Simulation summary

Calculations on a (100)-oriented surface of Sc4SiTe3 [I4/mmm] (11.4 Å slab) with DFT (PBEsol) yield a density of states N(E) averaged over approximately E_F ± 0.2 eV of 0.549 states/eV per atom. With HSE06 hybrid DFT, we obtain for a (010)-oriented surface of Mn6Co5Ga [Cmmm] (18.1 Å slab) a magnetic moment per atom of 2.52 μ_B/atom. Calculations on N substituting for O (next to 3 Zr) in PbZrO3 [P21/c] (1 in 24) with DFT (PBEsol) yield a M_tot per cell of 1 Bohr magnetons and a max. atomic spin moment m_s of 0.470 Bohr magnetons. Calculations on a (010)-oriented film of Sc2ZrNiAu2Al3 (approximately 12 Å in thickness, {10-10}-oriented in the parent hexagonal frame, mercury in place of the outermost gold) with HSE12s yield a work function φ of 3.81 eV. Calculations on Ag2HgGeTe4 [I-4] with HISS yield a calculated maximum gap around the Fermi energy of 0.951 eV and a calculated E_gap (HOMO-LUMO) of 0.951 eV. Calculations on a neutral O interstitial in CaY2In9 [P4/mmm] (calculated in a cell of 24 atoms) with HSEsol yield a density of states N(E) averaged over approximately E_F ± 0.4 eV of 0.360 states/eV per atom. With TM, we obtain for a neutral C vacancy defect (site 3 of 3) in monoclinic V6C5 [C2/m] (33-atom cell, C-rich growth conditions) (remark: doubtful: it includes the strain energy of another functional's geometry) an E_form of 1.43 eV. Calculations on In6CP2 [P-1] with r2SCAN meta-GGA yield a cell length a of 3.779 Å, a lattice constant b of 6.442 Å, a length of lattice vector c of 8.386 Å, a density ρ of 6.507 g/cm^3, a nearest-neighbor distance averaged over all atoms of 2.527 Å and a mean bond length at the P site for 6-fold coordination of 2.709 Å. With HSEsol, we obtain for neutral antisite La on the In sublattice in La6In2O [Fm-3m] (calculated in a cell of 36 atoms) a density of states N(E) averaged over approximately E_F ± 0.4 eV of 0.821 states/eV per atom. With HSE06 hybrid DFT, we obtain for a (001)-oriented surface of Ba2Rh [P4_2/mnm] (11.4 Å slab) (remark: doubtful: it includes the strain energy of another functional's geometry) a surface energy per unit area of 0.46 J/m^2. With r²SCAN+rVV10, we obtain for MnPdO4 [C2/m] (remark: not the ground state) a mean interlayer spacing ⟨d⟩ of 4.324 Å. With r2SCAN meta-GGA, we obtain for Si substituting for Ga in In3GaP2Sb2 [R3m] (1 in 4) a cell length a of 4.344 Å, a length of lattice vector c of 42.37 Å, a ⟨d⟩ from the doped site to its 4 NNs of 2.556 Å and a change in average atomic volume of 0.398 %. With HSE06 hybrid DFT, we obtain for a (0001)-oriented surface of La2O3-type U2N3 (5.7 Å slab) (remark: doubtful) a CBM depth below vacuum of 3.40 eV. Calculations on Pb on the Ta site in TiAl3-type TaPd3 (1 out of 9) with DFT (PBEsol) yield a density of states N(E) averaged over approximately E_F ± 0.4 eV of 0.403 states/eV per atom. Calculations on Sc5NO5 [C2/m] with r2SCAN meta-GGA yield a closest atom–atom distance of 2.099 Å. With r2SCAN meta-GGA, we obtain for B1 GaP a density of states N(E) averaged over approximately E_F ± 0.4 eV of 0.423 states/eV per atom. Calculations on Ca4Ir4SO13 [P1] (closely spaced dopants) with r2SCAN meta-GGA yield a d_min(S–S) of 2.700 Å. With r²SCAN+rVV10, we obtain for Zr3MnAl3Si2 [P-62m] a ΔE_f of -0.62 eV/atom. With MACE-MPA-0 (machine-learned potential), we obtain for Fe6PdPt3Ni4 [P1] a bulk modulus B_0 of 184 GPa. Calculations on the (110) surface of SrCa2Al [P4mm] (10.9 Å film) with r2SCAN meta-GGA yield a nearest-neighbor distance averaged over all atoms of 3.349 Å, a film thickness t from the outermost nuclear positions of 8.623 Å and a closest atom–atom distance of 3.106 Å. Calculations on MgHf12Al3 [P4/mmm] with TM yield a density of states N(E) averaged over approximately E_F ± 0.4 eV of 0.828 states/eV per atom. With r2SCAN meta-GGA, we obtain for a neutral In vacancy defect (site 5 of 8) in ordered InP0.375As0.625 [R3m] (calculated in a cell of 48 atoms) (remark: doubtful: the moment doesn't fit the electron count, so bands are partly filled on this k-mesh) a M_tot per cell of 1.952 Bohr magnetons and a max. atomic spin moment m_s of 0.420 Bohr magnetons. With HSE06 hybrid DFT, we obtain for K on the La site (9-fold site) in La3Al2O7 [I4/mmm] (1 out of 12) a density of states N(E) averaged over approximately E_F ± 0.4 eV of 0.044 states/eV per atom. With r2SCAN meta-GGA, we obtain for a (100)-oriented surface of ordered In0.5Ga0.25Al0.25Te [C2] (10.5 Å slab) (remark: doubtful: the cells may differ in a second way, such as a distortion that only some of them made, so their differences needn't come from the stated change) an IP of 5.27 eV. Calculations on a neutral Pd vacancy defect (11-fold site) in CaPd6As4 [P-6m2] (33-atom supercell, referenced to the pure elements) with r2SCAN meta-GGA yield an E_form of 0.90 eV. With rev-vdW-DF2, we obtain for Po3Bi2 [R-3m] a V/N of 36.9 Å³ per atom. With HSE06 hybrid DFT, we obtain for a neutral O interstitial in V4CrCo [P4/mmm] (24-atom supercell, referenced to the pure elements) (remark: doubtful: it includes the strain energy of another functional's geometry) an E_form of -2.80 eV. Calculations on MgSiPAs [Cc] with DFT-LDA (remark: doubtful: it includes the strain energy of another functional's geometry) yield a ΔE_f of -0.36 eV/atom. With DFT (PBEsol), we obtain for a (010)-oriented surface of ZrTe2 [C2/m] (5.8 Å slab) a work function φ of 4.33 eV. With r2SCAN meta-GGA, we obtain for Rb2NbBr4I2 [I4/mmm] (remark: doubtful: a missing or small moment may come from starting with too little spin, or none) a density of states N(E) averaged over approximately E_F ± 0.4 eV of 0.767 states/eV per atom. Calculations on a neutral S vacancy defect (site 4 of 4) in CdS [R3m] (32-atom cell, Cd-rich growth conditions) with r²SCAN+SOC (remark: doubtful: it includes the strain energy of another functional's geometry) yield an E_form of 1.50 eV. Calculations on a neutral Rh-on-Si antisite (5-fold site) in MgLa2Rh4Si3 [P-4m2] (30-atom cell) with r2SCAN meta-GGA yield an average outward relaxation of the first-neighbor shell around the defect of 0.107 Å and a largest displacement of a host atom of 0.456 Å.